DFT results

| formula | space group | system | theory | remark | result |
|---|---|---|---|---|---|
| sublimation Y2(C5H4Me)4(OiPr)2(s) → Y2(C5H4Me)4(OiPr)2(g) | - | molecular crystal, space group P21/c, 2 formula units per primitive cell | rev-vdW-DF2 | this method missed its lab check on differences between like compounds; this functional's sublimation energies depend on the pseudopotentials | energy of sublimation in the static-lattice approximation 175.9 kJ mol⁻¹; approximate solid-to-gas enthalpy change at 298 K (static energy change − 2RT) 170.9 kJ mol⁻¹; energy required to separate the crystal into isolated molecules frozen at their crystal geometry 179.6 kJ mol⁻¹; energy change on relaxing an isolated molecule from its crystal geometry -3.7 kJ mol⁻¹ |
| the reaction Mo(NH2)F4* + H* → Mo(NH2)F3* + HF* on Mo/N-terminated β-Mo2N(001) | - | - | RPBE//rev-vdW-DF2 | the barrier may be too low, as DFT didn't follow the whole path | ΔE‡ from the separately adsorbed reactants 2.03 eV |
| bare CoSi2(111), ending in a Si-Co-Si trilayer | - | O atom (bonded to C, and to Si of the surface) of intact adsorbed acetone, coverage 0.91 per nm² | r2SCAN on r2SCAN+rVV10 geometries | a bond of the surface opens | ground-state q_Bader(O) -1.32 e; q_Bader(O) with the core hole (hole charge included) -0.81 e; gain in QTAIM electron population of the adsorbate due to the core hole (exaggerates the charge transfer) 0.43 |
| gaseous RuF4 | - | - | PBE0-D3(BJ) | - | permanent electric dipole moment 0.00 D; HOMO energy -10.08 eV; theoretical H-L gap 3.99 eV; zero-point vibrational energy 22.6 kJ mol⁻¹; standard molar entropy at 298 K 339 J/(mol K) |
| dissociative attachment process e + TiCl4(NH3) → Cl + TiCl3(NH3)⁻ in the gas phase | - | - | B2GP-PLYP-D3(BJ)//ωB97X-D3(BJ) | not checked against measurements | 0 K thermochemical threshold energy 2.00 eV |
| perovskite SrTiO3 with 1 Hf for Ti in 4 formula units | - | (001) film clamped to the lattice of SrVO3, space group P4 | DFT-PBEsol | not checked against measurements; for one orientation of the dopants | lowest Γ-point optical phonon frequency (20-atom cell, no LO-TO splitting) 95 cm-1; maximum zone-center optical frequency ω_max for the 20-atom cell excluding LO-TO splitting 859 cm-1 |
| aminated monoclinic HfO2(001), with 3.8 bridging NH2 and 3.8 bridging OH per nm² | - | band of the bend of OH bonded to two Hf (the higher in wavenumber of 2 such; 4 modes per cell), 1.1 nm² cell | r2SCAN+rVV10 | not checked against measurements | infrared intensity I_⊥ (per cell, field perpendicular to the surface plane) 2.0 km/mol |
| Cd-doped polar orthorhombic ZrO2 (Pca2₁) with Cd on 6.25% of cation sites and charge-compensating vacancies on 3.12% of O sites | - | stress-free, one quasi-random Zr30Cd2O62 cell, lowest unconstrained path found for polarization reversal in 32 formula units | HSE06 on r2SCAN+rVV10 geometries | not checked against measurements | polarisation switching barrier 36.2 meV per formula unit |
| cubic ordered In0.75Al0.25As | P-43m, No. 215 | Na substitutional on Al, an ordered alloy | DD-RSH-CAM | may be too deep; not converged with the cell's size; a charge may not be stable | emission FWHM at room temperature for electron capture in charge state -1 0.26 eV |
| Si(100)-(2×1), with one OH and one H on each dimer, and every OH on the same side of the row | - | reaction O-H* + SiH2(NEt2)2 → O-SiH2(NEt2)* + HNEt2 (first ligand exchange), 1.18 nm² cell | RPBE//r2SCAN+rVV10 | not checked against measurements | reactant adsorption energy (negative if bound) 0.26 eV; reaction energy from separated reactants to separated products -0.44 eV; reaction energy ΔE, separated reactants → separated products, at the most favorable site found -0.48 eV; energy of the adsorbed products relative to the separated reactants, before desorption -0.16 eV; desorption energy of the gaseous product -0.28 eV |
| cyclo[CH(O)CHCHCHCH]_ads → Cp_ads + O_ads on the (111) facet of Mo | - | - | harmonic transition-state theory on RPBE//rev-vdW-DF2 | - | log10 of the forward rate coefficient in s⁻¹ at 200 °C 7.4; log10 of the forward rate coefficient in s⁻¹ at 300 °C 8.5; log10 of the forward rate coefficient in s⁻¹ at 400 °C 9.2; common logarithm of the rate constant of the back reaction in s⁻¹ per site, at 300 °C and unit coverages -4.6 |
| gas-phase reaction InBr3(NHMe2) → InBr3 + HNMe2 | - | - | a collision-limit estimate on r2SCAN-D4//PBE0-D3(BJ) | not checked against measurements | upper limit of log10 k∞ (k∞ in s⁻¹) at 200 °C 3.6; upper limit of log10 k∞ (k∞ in s⁻¹) at 300 °C 6.2; upper limit of log10 k∞ (k∞ in s⁻¹) at 400 °C 8.0 |
| ZnInGaO4 | R3m | B on In's site, ordered model, neutral, B relaxed off the site, like an interstitial beside a vacancy, averaged over directions | HSE06 (partly with r2SCAN force constants) + T-matrix and Boltzmann transport | the same calculation in r2SCAN missed its lab check; the real, disordered material conducts heat much less well | lattice thermal conductivity at room temperature for a defect concentration of 1 × 10¹⁷ cm⁻³ 25.4 W m⁻¹ K⁻¹; κ_L at room temperature with 1 × 10¹⁸ defects/cm³ 25.2 W m⁻¹ K⁻¹; κ_lat(300 K) at a defect concentration of 1×10¹⁹ cm⁻³ 23.6 W m⁻¹ K⁻¹; lattice thermal conductivity (LTC) with 1 × 10^20 defects/cm^3 at room temperature 16.7 W m⁻¹ K⁻¹; κ_L at room temperature with 1 × 10²¹ defects/cm³ 7.50 W m⁻¹ K⁻¹ |
| α-cristobalite SiO2(101) with a single-silanol density of 4.9 nm⁻² | - | band of the Mo-Cl stretch of Cl bonded to Mo (mixed with the skeletal bend at Mo bonded to three Cl and two O; one mode per cell) at the reacting site after the step O-MoCl4* + H2O → O-MoCl3(OH)* + HCl (earlier: MoCl5 binds at O-H and loses Cl as HCl), 1.6 nm² cell | r2SCAN+rVV10 | the product may have lower forms | mean bond distance of the stretching bonds 2.264 angstrom; longitudinal interatomic force constant (Cartesian IFC) of the bond 14.2 eV/Å² |
| clean Ru(0001) surface | - | tricarbonyl(trimethylenemethane)ruthenium adsorbed on a full inhibitor layer of bis(dimethylamino)dimethylsilane (bound by SiMe2(NMe2)2 → SiC6H17N2* + ½ H2; 1.9 per nm²), less one molecule per cell,, 1.57 nm² cell | transition-state theory on r2SCAN+rVV10 | not checked against measurements; with estimated vibrations | Arrhenius E_a for molecular desorption at 250 °C 3.40 eV; log₁₀ of the Arrhenius prefactor for desorption of the intact molecule, in s⁻¹, at 250 °C 18.2; 150 °C rate constant for desorption as the intact molecule, as log10(k/s⁻¹) -22.3; 250 °C rate constant for desorption as the intact molecule, as log10(k/s⁻¹) -14.6; 350 °C rate constant for desorption as the intact molecule, as log10(k/s⁻¹) -9.3 |
| gas-phase dissociation GeCl(NMe2)2 → Ge(NMe2)2 + Cl | - | - | ωB97M-V//ωB97X-D3(BJ) | not checked against measurements | bond cleavage energy at 0 K 2.20 eV |
| HfNBr/HfN(100) with mixed Hf/N termination | - | - | r2SCAN+rVV10//rev-vdW-DF2 | the same calculation in rev-vdW-DF2 missed its lab check | formation energy taking Hf(s), HBr(g), NH3(g) and H2(g) as the reference states -2.96 eV |
| amorphous Si3N4 with 4.3 NH2 and 4.3 NH per nm² | - | reaction PH3 → PH2* + H* (with the H going to the surface's N, opening one of the surface's Si-N bonds), 1.16 nm² cell, gas at 10 Pa | transition-state theory on optB88-vdW//r2SCAN+rVV10 | r2SCAN+rVV10 missed its lab check on sticking probabilities; an unconfirmed saddle; its edge-sharing tetrahedra may be unusually reactive; one patch of a glass that a learned potential made; the saddle may be that of another motion; the slab has a lower form; with estimated vibrations | Arrhenius parameter E_a for the rate constant from the adsorbed state at 250 °C 1.09 eV; log10 of the first-order rate constant for reaction of the adsorbed species, in s⁻¹, at 250 °C 0.5; decadic logarithm of the reverse reaction rate constant, k in s⁻¹, at 250 °C 5.2; log10 of the forward rate per site in s⁻¹ at 250 °C, ignoring the reverse reaction -7.1 |
| gas-phase dissociative electron attachment e⁻ + AlH2(OMe) → AlH2 + OCH3⁻ | - | - | CCSD(T)//ωB97X-D3(BJ) | not checked against measurements | 0 K thermochemical threshold energy 3.47 eV |
| clean (100)-oriented TiN surface | - | C atom (bonded to H, 2 C and Hf; one of 5 alike) of intact adsorbed HfCp(NMe2)3, coverage 0.86 per nm² | r2SCAN ΔSCF on r2SCAN+rVV10 geometries | not checked against measurements | initial-state part of the C 1s shift (relative to C bonded to H, 2 C and Hf in gaseous HfCp(NMe2)3, after adding the adsorbate-free surface's work function) 0.19 eV |
| amorphous In-Ga-Zn-O (In:Ga:Zn = 2:1:2) | - | O atom (bonded to 1 In, 1 Ga and 1 Zn; 2.50 Å from the defect) at interstitial H (charge +1; as a hydroxyl; nearest metals Ga at 2.4 Å, In at 2.4 Å, In at 2.7 Å, Zn at 2.8 Å and Zn at 3.0 Å) | DFT (r2SCAN) | such values missed their lab check; a learned potential made the glass; the sign means little, as η is near 1 | electric quadrupole coupling constant C_Q of the O-17 nucleus -4.68 MHz; electric field gradient asymmetry parameter 0.92 |
| cubic Al1 Os1 | Pm-3m, No. 221 | paired Os and Al vacancies | DFT (r2SCAN) | not checked against measurements; its lowest form is 2 × Os vacancy plus Os on Al's site; a lower path may exist; uses lower magnetic states in which it wasn't relaxed; an unusually large prefactor, for which the harmonic approximation is untested | ν_0 (Vineyard) 4500 THz |
| gas-phase reaction AlCpMe2 → AlCpMe + Me | - | - | CCSD(T)//PBE0-D3(BJ) | not checked against measurements | BDE_298 321.1 kJ mol⁻¹ |
| Cu_4 cluster on the clean m-ZrO2(-111) surface | - | lowest heaped or upright form | r2SCAN+rVV10 | - | shortest Cu-Cu internuclear distance in the cluster 2.24 angstrom; minimum distance to surface O atoms 1.87 angstrom; net Bader charge of the cluster 0.17 e; net spin magnetisation of the cluster by Hirshfeld partitioning 0.0 Bohr magnetons; adhesion energy relative to the free cluster frozen in its supported geometry (positive = bound) 4.14 eV |
| CH2C(O)NC adsorbed on Ni(111) | - | - | RPBE//rev-vdW-DF2 | the same calculation in rev-vdW-DF2 missed its lab check | formation energy relative to CH4(g), NH3(g), H2O(g) and H2(g) 6.42 eV |
| gas-phase reaction Mo(MeCp)(CO)2(NO) → Mo(MeCp)(CO)(NO) + CO | - | - | a collision-limit estimate on PBE0-D3(BJ) | not checked against measurements | upper limit of log10 k∞ (k∞ in s⁻¹) at 200 °C -7.2; upper limit of log10 k∞ (k∞ in s⁻¹) at 300 °C -2.8; upper limit of log10 k∞ (k∞ in s⁻¹) at 400 °C 0.3 |
| amorphous Al2O3 with 7.2 OH per nm² | - | MoCl5 adsorbed on a full inhibitor layer of pivalic acid (bound by tBuCOOH + OH* → C5H9O2* + H2O; 3.6 per nm²), 1.11 nm² cell | r2SCAN+rVV10 | not checked against measurements; one patch of a glass that a learned potential made; the slab has a lower form | molecular adsorption energy (negative if bound) -0.43 eV |
| bond-breaking step that turns adsorbed CH3CCC(CH3)O into adsorbed CH3CCCCH3 plus oxygen adatom on Al/Rh-terminated RhAl(110) | - | - | RPBE//rev-vdW-DF2 | - | forward activation barrier from the adsorbed reactant 1.26 eV; transition-state energy referenced to the vapour-phase reactant -0.18 eV |
| amorphous InZnO_x (In/Zn = 5/1) | - | O atom (bonded to 4 In; 2.89 Å from the defect) at an O vacancy holding two H (charge 0; as two H on metals; the missing O was bonded to 4 In and 1 Zn; nearest metals Zn at 1.7 Å, In at 2.4 Å, In at 2.6 Å, In at 2.7 Å and In at 2.7 Å) | DFT (r2SCAN) | such values missed their lab check; a learned potential made the glass | electric quadrupole coupling constant C_Q of the O-17 nucleus 1.72 MHz; electric field gradient asymmetry parameter 0.50 |
| splitting of HfBr(g) into atomic hafnium and atomic bromine | - | - | CCSD(T)//ωB97X-D3(BJ) | not checked against measurements; includes a large, rough spin-orbit shift; an atom's spin-orbit lowering may be too small | bond cleavage energy at 0 K 4.38 eV |
| SiF3(ads) on NbSi2(10-12) with Si termination | - | - | r2SCAN+rVV10//rev-vdW-DF2 | the same calculation in rev-vdW-DF2 missed its lab check | formation energy taking HF(g), SiH4(g) and H2(g) as reference states -4.67 eV |
| Ca-doped polar orthorhombic Hf0.5Zr0.5O2 (Pca2₁) with Ca on 3.12% of cation sites and charge-compensating vacancies on 1.56% of O sites | - | (111) film at 0% biaxial strain, one quasi-random Zr16Hf15CaO63 cell, uniform polarization reversal with the polar and spacer layers swapping roles | HSE06 on r2SCAN+rVV10 geometries | not checked against measurements | polarisation switching barrier 52.9 meV per formula unit |